DFT (r2SCAN) predicts that interstitial N in the coincidence interface between Ta-terminated WC-type TaN(0001) and Si-terminated CoSi2(111) (interfacial solute density of one atom per 0.86 nm², 7:12 surface cells in coincidence at 10.9°, TaN side strained by -2.2% and -2.2%) (remark: not checked against measurements; an idealized interface, with no sites tried inside the TaN; the conductor would break within itself first) has a free-surface segregation energy from its most stable form, which pushes one Co off its site into an interstice, in bulk CoSi2 (negative if bound) (solute on the TaN fracture surface) of -4.02 eV.